Relaxed structures from a DFT study of F on N's site next to a vacancy of Ga in GaN (P63mc)

They can include metastable forms and reference structures, such as a clean host or a free molecule. Learned potentials proposed many of the starting structures, and made any amorphous part.

A periodic cell (FGa149N149, charge +1, net moment 2 μB), relaxed in DD-r2SCAN (18.4% exact exchange):
299
Lattice="15.8551 0 0 -7.9275 13.7309 0 0 0 15.4707" pbc="T T T"
Ga 0.001 1.829 0.001
Ga 3.17 1.831 0.001
Ga 6.34 1.838 0.005
Ga 9.513 1.829 0.002
Ga 12.686 1.832 0.004
Ga -1.601 4.55 0.005
Ga 1.593 4.552 0.004
Ga 4.762 4.572 0.005
Ga 7.926 4.576 0.001
Ga 11.09 4.573 0.002
Ga -3.188 7.314 0.013
Ga 3.169 7.291 0.042
Ga 6.34 7.325 0.002
Ga 9.505 7.319 0.002
Ga -4.788 10.07 0.005
Ga 4.791 10.105 0.037
Ga 7.929 10.072 0.004
Ga -6.344 12.819 0.001
Ga -3.189 12.835 0.004
Ga -0.03 12.831 0.042
Ga 3.219 12.828 0.037
Ga 6.355 12.823 0.004
Ga -0.006 7.138 0.068
Ga -1.75 10.157 0.068
N 0.002 1.834 1.943
N 3.172 1.832 1.943
N 6.342 1.831 1.946
N 9.513 1.831 1.945
N 12.686 1.834 1.945
N -1.586 4.582 1.945
N 1.584 4.583 1.943
N 4.757 4.577 1.946
N 7.927 4.577 1.944
N 11.098 4.577 1.944
N -3.174 7.322 1.948
N -0.006 7.326 1.942
N 6.341 7.324 1.945
N 9.512 7.323 1.944
N -4.753 10.067 1.945
N -1.587 10.063 1.942
N 7.931 10.07 1.945
N -6.339 12.816 1.943
N -3.167 12.812 1.943
N 6.346 12.819 1.945
N 3.171 7.319 1.958
N 1.595 10.075 1.984
N 4.768 10.076 1.957
N -0.004 12.819 1.958
N 3.182 12.823 1.957
Ga 1.586 0.916 2.58
Ga 4.758 0.918 2.582
Ga 7.93 0.919 2.587
Ga 11.098 0.918 2.586
Ga 14.271 0.917 2.581
Ga -0.001 3.661 2.582
Ga 3.173 3.662 2.582
Ga 6.342 3.662 2.582
Ga 9.511 3.661 2.58
Ga 12.681 3.661 2.583
Ga -1.598 6.407 2.598
Ga 1.596 6.409 2.6
Ga 4.76 6.409 2.587
Ga 7.925 6.407 2.58
Ga 11.09 6.403 2.584
Ga -3.179 9.144 2.598
Ga 0.054 9.186 2.551
Ga 3.14 9.182 2.553
Ga 6.344 9.153 2.586
Ga 9.51 9.152 2.583
Ga -4.757 11.901 2.582
Ga -1.579 11.909 2.6
Ga 1.594 11.86 2.553
Ga 4.761 11.903 2.594
Ga 7.929 11.901 2.581
N 1.586 0.916 4.523
N 4.756 0.915 4.523
N 7.926 0.919 4.527
N 11.1 0.921 4.527
N 14.271 0.917 4.523
N 0 3.663 4.523
N 3.17 3.662 4.523
N 6.341 3.662 4.524
N 9.512 3.663 4.523
N 12.684 3.664 4.525
N -1.587 6.407 4.53
N 1.582 6.409 4.531
N 4.758 6.405 4.527
N 7.928 6.407 4.523
N 11.097 6.408 4.525
N -0.01 9.149 4.519
N 3.182 9.15 4.527
N -3.172 9.154 4.53
N 6.347 9.153 4.527
N 9.514 9.154 4.525
N -4.756 11.9 4.523
N -1.587 11.897 4.531
N 1.587 11.912 4.527
N 4.76 11.903 4.532
N 7.93 11.901 4.523
Ga 1.588 10.071 5.129
Ga 0 1.83 5.157
Ga 3.17 1.831 5.157
Ga 6.341 1.832 5.158
Ga 9.513 1.832 5.158
Ga 12.685 1.831 5.158
Ga -1.586 4.574 5.16
Ga 1.585 4.575 5.159
Ga 4.757 4.576 5.158
Ga 7.927 4.577 5.157
Ga 11.097 4.576 5.159
Ga -3.175 7.321 5.163
Ga -0.002 7.331 5.161
Ga 3.176 7.33 5.156
Ga 6.343 7.323 5.158
Ga 9.511 7.323 5.159
Ga -4.76 10.071 5.16
Ga -1.581 10.064 5.161
Ga 4.756 10.067 5.154
Ga 7.928 10.071 5.158
Ga -6.343 12.817 5.157
Ga -3.173 12.817 5.159
Ga 0.008 12.817 5.156
Ga 3.168 12.817 5.154
Ga 6.344 12.817 5.158
N 0 1.831 7.102
N 3.17 1.831 7.101
N 6.34 1.832 7.102
N 9.512 1.832 7.102
N 12.685 1.832 7.102
N -1.586 4.576 7.104
N 1.585 4.574 7.102
N 4.756 4.576 7.102
N 7.927 4.577 7.102
N 11.097 4.577 7.103
N -3.174 7.322 7.105
N -0.002 7.323 7.11
N 3.171 7.321 7.104
N 6.343 7.323 7.102
N 9.512 7.323 7.103
N -4.759 10.07 7.104
N -1.588 10.068 7.11
N 1.583 10.068 7.097
N 4.759 10.07 7.103
N 7.929 10.07 7.102
N -6.342 12.816 7.102
N -3.174 12.817 7.102
N -0.003 12.818 7.104
N 3.173 12.818 7.103
N 6.345 12.818 7.102
Ga 1.585 0.916 7.734
Ga 4.755 0.917 7.733
Ga 7.927 0.919 7.73
Ga 11.098 0.918 7.731
Ga 14.27 0.916 7.734
Ga -0.001 3.659 7.734
Ga 3.172 3.66 7.733
Ga 6.342 3.662 7.734
Ga 9.511 3.662 7.735
Ga 12.682 3.66 7.734
Ga -1.59 6.404 7.731
Ga 1.588 6.404 7.726
Ga 4.759 6.406 7.73
Ga 7.926 6.407 7.735
Ga 11.094 6.406 7.735
Ga -3.177 9.153 7.731
Ga 0.002 9.156 7.728
Ga 3.172 9.155 7.72
Ga 6.344 9.153 7.731
Ga 9.51 9.153 7.734
Ga -4.759 11.901 7.734
Ga -1.588 11.905 7.726
Ga 1.587 11.902 7.72
Ga 4.759 11.902 7.727
Ga 7.928 11.901 7.734
N 1.585 0.915 9.68
N 4.755 0.917 9.68
N 7.926 0.919 9.677
N 11.097 0.919 9.677
N 14.269 0.916 9.68
N -0.001 3.661 9.681
N 3.171 3.661 9.68
N 6.341 3.662 9.68
N 9.511 3.661 9.681
N 12.681 3.661 9.681
N -1.592 6.403 9.681
N 1.586 6.402 9.676
N 4.758 6.406 9.677
N 7.926 6.407 9.681
N 11.095 6.406 9.681
N -3.179 9.151 9.681
N -0.003 9.153 9.699
N 3.174 9.153 9.676
N 6.344 9.152 9.677
N 9.51 9.152 9.681
N -4.758 11.9 9.681
N -1.591 11.904 9.676
N 1.586 11.903 9.676
N 4.76 11.902 9.673
N 7.928 11.9 9.68
Ga -0.001 1.828 10.311
Ga 3.169 1.83 10.31
Ga 6.341 1.833 10.31
Ga 9.513 1.831 10.311
Ga 12.683 1.83 10.31
Ga -1.589 4.569 10.309
Ga 1.586 4.569 10.308
Ga 4.757 4.576 10.31
Ga 7.926 4.577 10.312
Ga 11.095 4.575 10.312
Ga -3.179 7.319 10.309
Ga -0.002 7.301 10.281
Ga 3.175 7.317 10.296
Ga 6.342 7.323 10.311
Ga 9.509 7.322 10.312
Ga -4.766 10.071 10.309
Ga -1.606 10.079 10.281
Ga 1.599 10.078 10.275
Ga 4.766 10.074 10.298
Ga 7.926 10.07 10.31
Ga -6.345 12.817 10.311
Ga -3.178 12.821 10.308
Ga -0.004 12.823 10.296
Ga 3.179 12.822 10.298
Ga 6.344 12.817 10.31
N 3.167 7.319 12.243
N 4.757 10.075 12.243
N -0.006 12.815 12.243
N 3.176 12.814 12.243
N 0 1.831 12.258
N 3.17 1.83 12.257
N 6.341 1.83 12.257
N 9.512 1.826 12.259
N 12.683 1.828 12.256
N -1.588 4.575 12.258
N 1.583 4.576 12.258
N 4.755 4.577 12.257
N 7.926 4.576 12.258
N 11.096 4.575 12.258
N -3.174 7.322 12.26
N -0.004 7.311 12.259
N 6.337 7.325 12.259
N 9.51 7.322 12.258
N -4.76 10.069 12.258
N -1.598 10.073 12.259
N 1.583 10.068 12.271
N 7.925 10.071 12.256
N -6.343 12.816 12.258
N -3.173 12.815 12.258
N 6.343 12.816 12.257
Ga -0.011 9.148 12.667
Ga 3.179 9.152 12.848
Ga 1.587 11.909 12.848
Ga 1.584 0.915 12.89
Ga 4.755 0.92 12.886
Ga 7.926 0.917 12.89
Ga 11.099 0.913 12.891
Ga 14.269 0.915 12.89
Ga -0.002 3.657 12.889
Ga 3.174 3.659 12.886
Ga 6.342 3.662 12.889
Ga 9.509 3.659 12.891
Ga 12.678 3.656 12.887
Ga -1.602 6.395 12.883
Ga 1.597 6.4 12.876
Ga 4.757 6.406 12.89
Ga 7.923 6.406 12.891
Ga 11.089 6.402 12.89
Ga -3.19 9.147 12.883
Ga 6.34 9.156 12.891
Ga 9.504 9.152 12.887
Ga -4.762 11.901 12.889
Ga -1.587 11.915 12.876
Ga 4.759 11.902 12.887
Ga 7.927 11.901 12.89
F -0.208 9.034 14.74
N 1.587 0.917 14.835
N 4.758 0.918 14.833
N 7.919 0.917 14.837
N 11.103 0.92 14.836
N 14.272 0.92 14.836
N -0.002 3.666 14.836
N 3.173 3.662 14.833
N 6.341 3.662 14.834
N 9.509 3.659 14.836
N 12.677 3.661 14.833
N -1.597 6.403 14.833
N 1.581 6.416 14.827
N 4.753 6.401 14.837
N 7.923 6.407 14.836
N 11.095 6.406 14.836
N 3.375 9.041 14.761
N -3.182 9.147 14.833
N 9.508 9.149 14.833
N 6.348 9.156 14.836
N -4.754 11.897 14.836
N -1.581 11.893 14.827
N 4.768 11.907 14.834
N 7.932 11.9 14.836
N 1.59 12.134 14.761

A periodic cell (FGa149N149, net moment 1 μB), relaxed in DD-r2SCAN (18.4% exact exchange):
299
Lattice="15.8551 0 0 -7.9275 13.7309 0 0 0 15.4707" pbc="T T T"
Ga -0.001 1.829 0.002
Ga 3.174 1.828 0.002
Ga 9.507 1.834 0.003
Ga 12.682 1.831 0.001
Ga -1.593 4.556 0.005
Ga 1.6 4.553 0.006
Ga 4.763 4.571 0.001
Ga 7.928 4.575 0
Ga 11.092 4.575 0.006
Ga -3.167 7.297 0.045
Ga 3.184 7.318 0.014
Ga 6.349 7.321 0.002
Ga 9.516 7.33 0.002
Ga -4.779 10.117 0.03
Ga 4.781 10.074 0.004
Ga 7.927 10.076 0.003
Ga -6.34 12.825 0
Ga 3.172 12.836 0.001
Ga 6.342 12.82 0.001
Ga 0.006 7.145 0.071
Ga 1.732 10.168 0.064
N -0.004 1.834 1.945
N 3.167 1.835 1.947
N 6.341 1.831 1.939
N 9.513 1.832 1.947
N 12.683 1.832 1.945
N -1.585 4.582 1.946
N 1.586 4.579 1.947
N 4.756 4.577 1.945
N 7.927 4.578 1.944
N 11.097 4.576 1.948
N 0.009 7.318 1.947
N 6.342 7.324 1.945
N 9.512 7.324 1.946
N 1.585 10.06 1.941
N 4.753 10.067 1.945
N 7.922 10.07 1.946
N -6.347 12.818 1.945
N -3.179 12.819 1.942
N 0 12.816 1.944
N 3.166 12.812 1.943
N 6.338 12.816 1.945
N -3.175 7.311 1.961
N 3.174 7.321 1.951
N -1.593 10.045 2.049
N -4.767 10.072 1.954
Ga -1.594 11.846 2.526
Ga 1.586 0.916 2.578
Ga 4.758 0.904 2.569
Ga 7.921 0.906 2.57
Ga 11.093 0.917 2.579
Ga 14.268 0.916 2.58
Ga 0 3.661 2.583
Ga 3.175 3.657 2.582
Ga 6.343 3.655 2.575
Ga 9.51 3.659 2.58
Ga 12.68 3.662 2.582
Ga -1.596 6.41 2.602
Ga 1.598 6.404 2.6
Ga 4.764 6.403 2.583
Ga 7.929 6.406 2.579
Ga 11.093 6.407 2.588
Ga 3.175 9.147 2.595
Ga -3.142 9.176 2.566
Ga -0.052 9.179 2.567
Ga 6.343 9.154 2.582
Ga 9.514 9.156 2.583
Ga -4.749 11.906 2.578
Ga 1.566 11.912 2.585
Ga 4.753 11.902 2.58
Ga 7.928 11.902 2.578
N 1.582 0.917 4.523
N 4.753 0.92 4.519
N 7.928 0.918 4.519
N 11.099 0.915 4.523
N 14.268 0.916 4.524
N -0.001 3.662 4.525
N 3.17 3.663 4.525
N 6.341 3.663 4.521
N 9.512 3.661 4.524
N 12.684 3.661 4.525
N -1.583 6.407 4.536
N 1.588 6.404 4.533
N 4.757 6.407 4.526
N 7.926 6.407 4.524
N 11.094 6.402 4.529
N -3.193 9.141 4.542
N 0.02 9.14 4.536
N 3.174 9.153 4.53
N 6.339 9.153 4.525
N 9.504 9.153 4.526
N -4.762 11.901 4.525
N -1.588 11.913 4.523
N 1.586 11.896 4.525
N 4.755 11.9 4.523
N 7.924 11.901 4.523
Ga 6.34 1.828 5.149
Ga -1.589 10.071 5.111
Ga -3.166 12.815 5.144
Ga -0.012 12.814 5.146
Ga -0.001 1.829 5.157
Ga 3.172 1.828 5.153
Ga 9.509 1.829 5.153
Ga 12.682 1.83 5.157
Ga -1.586 4.575 5.161
Ga 1.587 4.572 5.162
Ga 4.758 4.574 5.158
Ga 7.926 4.575 5.156
Ga 11.095 4.575 5.159
Ga -3.179 7.327 5.162
Ga 0.003 7.327 5.168
Ga 3.174 7.322 5.163
Ga 6.343 7.323 5.159
Ga 9.511 7.324 5.158
Ga -4.759 10.069 5.155
Ga 1.582 10.066 5.162
Ga 4.758 10.071 5.16
Ga 7.926 10.071 5.157
Ga -6.342 12.816 5.153
Ga 3.168 12.815 5.155
Ga 6.341 12.816 5.156
N -0.002 1.831 7.102
N 3.169 1.832 7.099
N 6.341 1.832 7.096
N 9.513 1.832 7.099
N 12.683 1.831 7.102
N -1.586 4.574 7.105
N 1.585 4.575 7.106
N 4.757 4.577 7.103
N 7.927 4.577 7.102
N 11.097 4.575 7.104
N -3.173 7.317 7.109
N 0.001 7.319 7.115
N 3.173 7.322 7.107
N 6.342 7.323 7.104
N 9.51 7.323 7.103
N -4.764 10.071 7.103
N -1.585 10.067 7.087
N 1.589 10.069 7.111
N 4.757 10.07 7.104
N 7.924 10.071 7.102
N -6.347 12.818 7.098
N -3.176 12.819 7.095
N 0.003 12.818 7.096
N 3.173 12.817 7.1
N 6.34 12.816 7.101
Ga 1.586 0.915 7.733
Ga 4.756 0.915 7.728
Ga 7.925 0.916 7.728
Ga 11.096 0.917 7.733
Ga 14.269 0.916 7.735
Ga 0 3.659 7.736
Ga 3.173 3.658 7.735
Ga 6.343 3.658 7.734
Ga 9.511 3.66 7.734
Ga 12.681 3.66 7.735
Ga -1.589 6.404 7.731
Ga 1.589 6.404 7.735
Ga 4.76 6.405 7.737
Ga 7.928 6.406 7.736
Ga 11.094 6.406 7.734
Ga -3.172 9.158 7.716
Ga -0.006 9.158 7.725
Ga 3.174 9.154 7.734
Ga 6.343 9.154 7.736
Ga 9.511 9.155 7.732
Ga -4.759 11.904 7.725
Ga -1.588 11.901 7.711
Ga 1.584 11.906 7.726
Ga 4.756 11.902 7.734
Ga 7.927 11.902 7.734
N 1.584 0.917 9.678
N 4.756 0.92 9.671
N 7.927 0.919 9.671
N 11.098 0.918 9.678
N 14.269 0.916 9.68
N 0 3.662 9.683
N 3.172 3.661 9.681
N 6.343 3.661 9.68
N 9.512 3.662 9.679
N 12.683 3.662 9.681
N -1.587 6.403 9.68
N 1.591 6.404 9.684
N 4.758 6.407 9.683
N 7.928 6.407 9.682
N 11.095 6.407 9.679
N -3.176 9.155 9.67
N 0 9.155 9.692
N 3.177 9.152 9.683
N 6.343 9.154 9.682
N 9.508 9.153 9.677
N -4.762 11.904 9.668
N -1.588 11.906 9.661
N 1.589 11.905 9.673
N 4.757 11.901 9.681
N 7.926 11.901 9.679
Ga 0.001 1.829 10.313
Ga 3.174 1.827 10.313
Ga 6.341 1.828 10.314
Ga 9.508 1.831 10.313
Ga 12.682 1.831 10.312
Ga -1.588 4.572 10.312
Ga 1.589 4.57 10.313
Ga 4.759 4.574 10.314
Ga 7.927 4.576 10.314
Ga 11.095 4.577 10.313
Ga -3.176 7.323 10.298
Ga 0 7.309 10.285
Ga 3.177 7.321 10.313
Ga 6.345 7.323 10.314
Ga 9.512 7.325 10.314
Ga -4.765 10.077 10.297
Ga -1.602 10.087 10.281
Ga 1.6 10.082 10.283
Ga 4.763 10.073 10.313
Ga 7.928 10.072 10.313
Ga -6.342 12.817 10.312
Ga -3.175 12.82 10.304
Ga -0.004 12.821 10.303
Ga 3.172 12.821 10.311
Ga 6.343 12.817 10.313
N -3.169 7.324 12.243
N -4.76 10.077 12.239
N -3.181 12.816 12.232
N 0.007 12.817 12.233
N -0.002 1.833 12.258
N 3.17 1.831 12.255
N 6.341 1.827 12.257
N 9.512 1.832 12.256
N 12.684 1.833 12.257
N -1.585 4.58 12.261
N 1.586 4.578 12.26
N 4.758 4.577 12.259
N 7.928 4.578 12.259
N 11.099 4.58 12.258
N 0.002 7.318 12.261
N 3.173 7.324 12.263
N 6.344 7.324 12.26
N 9.516 7.327 12.261
N -1.589 10.079 12.251
N 1.594 10.074 12.258
N 4.757 10.071 12.26
N 7.928 10.072 12.258
N -6.347 12.819 12.255
N 3.173 12.816 12.257
N 6.34 12.817 12.259
Ga -0.006 9.164 12.671
Ga -3.171 9.168 12.847
Ga 1.587 0.916 12.891
Ga 4.757 0.904 12.901
Ga 7.925 0.908 12.901
Ga 11.095 0.921 12.888
Ga 14.269 0.917 12.891
Ga 0.001 3.659 12.891
Ga 3.176 3.655 12.891
Ga 6.344 3.654 12.893
Ga 9.511 3.66 12.892
Ga 12.68 3.662 12.889
Ga -1.599 6.407 12.878
Ga 1.597 6.401 12.886
Ga 4.764 6.403 12.893
Ga 7.931 6.407 12.893
Ga 11.099 6.411 12.892
Ga 3.182 9.151 12.887
Ga 6.348 9.155 12.89
Ga 9.518 9.161 12.893
Ga -4.752 11.908 12.889
Ga -1.59 11.927 12.941
Ga 1.576 11.92 12.88
Ga 4.757 11.905 12.892
Ga 7.929 11.904 12.893
F 0.216 9.016 14.741
N 1.579 0.924 14.835
N 4.739 0.933 14.838
N 7.945 0.928 14.839
N 11.099 0.922 14.833
N 14.267 0.919 14.836
N 0 3.668 14.839
N 3.173 3.666 14.835
N 6.344 3.663 14.836
N 9.516 3.667 14.836
N 12.682 3.665 14.835
N -1.581 6.418 14.83
N 1.596 6.404 14.836
N 4.758 6.409 14.838
N 7.932 6.41 14.838
N 11.103 6.404 14.839
N -3.383 9.035 14.752
N 3.175 9.15 14.836
N 6.344 9.152 14.835
N 9.507 9.16 14.838
N -4.767 11.914 14.83
N 1.58 11.901 14.824
N 4.752 11.901 14.839
N 7.923 11.905 14.838
N -1.592 12.005 14.786
Ga 6.341 1.816 15.461
Ga -3.132 12.787 15.461
Ga -0.061 12.789 15.466

A periodic cell (FGa149N149, charge -1), relaxed in DD-r2SCAN (18.4% exact exchange):
299
Lattice="15.8551 0 0 -7.9275 13.7309 0 0 0 15.4707" pbc="T T T"
Ga 0 1.827 0.002
Ga 3.171 1.826 0.001
Ga 9.51 1.838 0.004
Ga 12.684 1.831 0.002
Ga -1.602 4.565 0.002
Ga 1.593 4.556 0.005
Ga 4.76 4.572 0.001
Ga 11.09 4.576 0.004
Ga 3.177 7.319 0.014
Ga 6.348 7.322 0.001
Ga 4.778 10.073 0.005
Ga 7.932 10.071 0.001
Ga 3.173 12.836 0.002
Ga 6.345 12.818 0.002
Ga -0.017 7.152 0.064
Ga 1.725 10.169 0.064
N -0.003 1.833 1.946
N 3.165 1.836 1.947
N 6.341 1.833 1.941
N 12.684 1.831 1.946
N -1.585 4.58 1.946
N 1.585 4.58 1.947
N 4.755 4.578 1.946
N 7.926 4.577 1.945
N -3.176 7.312 1.948
N 0.008 7.321 1.944
N 6.34 7.324 1.946
N 9.51 7.323 1.941
N -4.765 10.071 1.943
N 1.591 10.063 1.944
N 4.753 10.068 1.947
N 7.92 10.071 1.947
N -6.347 12.818 1.944
N -3.177 12.822 1.943
N 0.007 12.825 1.948
N 3.168 12.813 1.946
N 6.338 12.817 1.946
N 9.516 1.835 1.95
N 11.096 4.572 1.95
N 3.172 7.322 1.952
N -1.574 10.062 2.106
Ga -3.137 9.178 2.532
Ga -1.59 11.858 2.532
Ga 1.587 0.912 2.576
Ga 4.757 0.903 2.566
Ga 7.923 0.911 2.573
Ga 11.095 0.918 2.58
Ga 14.269 0.916 2.58
Ga -0.003 3.662 2.58
Ga 3.173 3.657 2.581
Ga 6.343 3.656 2.574
Ga 9.512 3.662 2.58
Ga 12.68 3.663 2.58
Ga -1.607 6.417 2.588
Ga 1.593 6.406 2.596
Ga 4.763 6.404 2.583
Ga 7.933 6.409 2.574
Ga 11.1 6.413 2.573
Ga 3.176 9.148 2.596
Ga -0.043 9.179 2.573
Ga 6.346 9.154 2.581
Ga 9.524 9.159 2.566
Ga -4.746 11.894 2.564
Ga 1.566 11.914 2.588
Ga 4.755 11.902 2.58
Ga 7.931 11.9 2.576
N 1.582 0.918 4.523
N 4.753 0.923 4.518
N 7.93 0.922 4.523
N 11.099 0.915 4.525
N 14.268 0.916 4.525
N -0.001 3.661 4.525
N 3.17 3.664 4.526
N 6.341 3.664 4.522
N 9.511 3.662 4.526
N 12.684 3.661 4.525
N -1.582 6.407 4.529
N 1.589 6.403 4.532
N 4.756 6.408 4.527
N 7.925 6.407 4.522
N 11.094 6.402 4.523
N -3.193 9.141 4.532
N 0.03 9.136 4.544
N 3.176 9.153 4.532
N 6.339 9.153 4.526
N 9.504 9.153 4.518
N -4.761 11.902 4.519
N -1.585 11.925 4.532
N 1.588 11.897 4.529
N 4.756 11.9 4.525
N 7.924 11.901 4.523
Ga 6.34 1.829 5.15
Ga 9.513 7.326 5.15
Ga -4.756 10.067 5.143
Ga -1.59 10.072 5.09
Ga -6.339 12.813 5.15
Ga -3.169 12.816 5.143
Ga 0 1.829 5.157
Ga 3.172 1.828 5.152
Ga 9.51 1.832 5.155
Ga 12.683 1.831 5.158
Ga -1.587 4.578 5.157
Ga 1.586 4.572 5.161
Ga 4.758 4.575 5.158
Ga 7.926 4.578 5.155
Ga 11.096 4.579 5.155
Ga -3.179 7.331 5.15
Ga 0.002 7.325 5.167
Ga 3.173 7.322 5.163
Ga 6.344 7.323 5.158
Ga 1.584 10.066 5.167
Ga 4.76 10.071 5.161
Ga 7.93 10.069 5.152
Ga -0.011 12.818 5.15
Ga 3.169 12.816 5.157
Ga 6.343 12.816 5.157
N -0.002 1.831 7.102
N 3.168 1.833 7.099
N 6.341 1.833 7.097
N 9.514 1.832 7.101
N 12.684 1.831 7.103
N -1.586 4.573 7.102
N 1.585 4.576 7.106
N 4.756 4.577 7.104
N 7.926 4.578 7.102
N 11.097 4.575 7.101
N -3.173 7.316 7.1
N 0.001 7.318 7.115
N 3.172 7.322 7.108
N 6.341 7.323 7.104
N 9.51 7.323 7.097
N -4.764 10.072 7.094
N -1.584 10.068 7.076
N 1.59 10.07 7.115
N 4.757 10.07 7.106
N 7.924 10.07 7.099
N -6.348 12.818 7.096
N -3.177 12.821 7.094
N 0.005 12.82 7.1
N 3.174 12.817 7.102
N 6.34 12.816 7.102
Ga 1.586 0.914 7.733
Ga 4.756 0.914 7.73
Ga 7.925 0.917 7.731
Ga 11.096 0.917 7.735
Ga 14.269 0.915 7.736
Ga -0.002 3.66 7.737
Ga 3.172 3.658 7.737
Ga 6.343 3.659 7.736
Ga 9.512 3.662 7.735
Ga 12.681 3.662 7.735
Ga -1.592 6.406 7.73
Ga 1.586 6.405 7.737
Ga 4.759 6.406 7.738
Ga 7.93 6.408 7.736
Ga 11.096 6.409 7.731
Ga -3.171 9.158 7.709
Ga -0.011 9.16 7.723
Ga 3.173 9.154 7.737
Ga 6.345 9.155 7.737
Ga 9.514 9.155 7.73
Ga -4.758 11.901 7.724
Ga -1.59 11.898 7.709
Ga 1.584 11.906 7.73
Ga 4.757 11.902 7.737
Ga 7.929 11.9 7.733
N 1.584 0.916 9.678
N 4.756 0.92 9.672
N 7.926 0.919 9.673
N 11.097 0.917 9.68
N 14.268 0.916 9.681
N -0.001 3.661 9.682
N 3.171 3.661 9.682
N 6.342 3.661 9.681
N 9.512 3.662 9.679
N 12.682 3.661 9.68
N -1.587 6.402 9.675
N 1.589 6.405 9.686
N 4.757 6.407 9.684
N 7.927 6.408 9.681
N 11.094 6.407 9.673
N -3.177 9.154 9.656
N -0.003 9.155 9.688
N 3.175 9.152 9.686
N 6.342 9.154 9.682
N 9.508 9.152 9.672
N -4.762 11.903 9.664
N -1.589 11.905 9.656
N 1.589 11.904 9.675
N 4.756 11.901 9.682
N 7.926 11.9 9.678
Ga 0.001 1.828 10.315
Ga 3.173 1.826 10.316
Ga 6.34 1.827 10.318
Ga 9.508 1.831 10.316
Ga 12.682 1.832 10.314
Ga -1.589 4.575 10.314
Ga 1.586 4.571 10.316
Ga 4.758 4.574 10.316
Ga 7.927 4.577 10.316
Ga 11.095 4.581 10.316
Ga -3.177 7.329 10.305
Ga -0.005 7.311 10.288
Ga 3.174 7.321 10.316
Ga 6.346 7.323 10.316
Ga 9.515 7.327 10.318
Ga -4.76 10.073 10.306
Ga -1.612 10.084 10.292
Ga 1.593 10.079 10.288
Ga 4.762 10.071 10.316
Ga 7.932 10.069 10.316
Ga -6.339 12.813 10.314
Ga -3.176 12.816 10.306
Ga -0.008 12.818 10.305
Ga 3.171 12.82 10.314
Ga 6.345 12.815 10.315
N -3.169 7.316 12.232
N -4.763 10.078 12.231
N -1.601 10.078 12.242
N -3.182 12.816 12.231
N 0.007 12.817 12.232
N -0.002 1.832 12.259
N 3.169 1.831 12.257
N 6.34 1.827 12.259
N 9.511 1.831 12.256
N 12.684 1.831 12.258
N -1.585 4.576 12.259
N 1.584 4.579 12.262
N 4.756 4.577 12.261
N 7.926 4.578 12.259
N 11.097 4.578 12.256
N -0.001 7.32 12.261
N 3.17 7.323 12.265
N 6.342 7.323 12.261
N 9.515 7.326 12.259
N 1.587 10.071 12.261
N 4.754 10.07 12.262
N 7.926 10.07 12.257
N -6.347 12.818 12.255
N 3.172 12.815 12.259
N 6.34 12.816 12.259
Ga -0.027 9.169 12.677
Ga 1.588 0.912 12.895
Ga 4.756 0.897 12.906
Ga 7.923 0.904 12.904
Ga 11.094 0.92 12.89
Ga 14.269 0.915 12.893
Ga -0.003 3.659 12.894
Ga 3.174 3.654 12.893
Ga 6.344 3.654 12.896
Ga 9.513 3.661 12.895
Ga 12.677 3.663 12.89
Ga -1.608 6.41 12.881
Ga 1.589 6.404 12.89
Ga 4.763 6.404 12.896
Ga 7.935 6.41 12.896
Ga 11.106 6.417 12.904
Ga -3.186 9.155 12.946
Ga 3.176 9.152 12.89
Ga 6.349 9.155 12.893
Ga 9.528 9.163 12.906
Ga -4.75 11.896 12.893
Ga -1.594 11.912 12.946
Ga 1.572 11.918 12.881
Ga 4.757 11.903 12.894
Ga 7.932 11.9 12.895
F 0.231 9.02 14.742
N 1.578 0.919 14.838
N 4.735 0.935 14.841
N 7.951 0.94 14.84
N 11.1 0.921 14.835
N 14.267 0.917 14.837
N -0.004 3.664 14.841
N 3.168 3.668 14.837
N 6.341 3.663 14.839
N 9.512 3.662 14.837
N 12.68 3.657 14.835
N -1.59 6.407 14.826
N 1.587 6.408 14.839
N 4.752 6.41 14.841
N 7.925 6.407 14.839
N 11.089 6.374 14.84
N -3.295 9.07 14.78
N 3.171 9.152 14.839
N 6.335 9.153 14.837
N 9.485 9.162 14.841
N -4.765 11.905 14.829
N 1.584 11.904 14.826
N 4.752 11.902 14.841
N 7.92 11.905 14.838
N -1.576 12.049 14.78
Ga 6.339 1.813 15.46
Ga 7.928 4.576 15.469
Ga 9.526 7.334 15.46
Ga -3.188 7.375 15.469
Ga -4.701 10.058 15.456
Ga -6.33 12.808 15.468
Ga -3.134 12.772 15.456
Ga -0.053 12.804 15.469
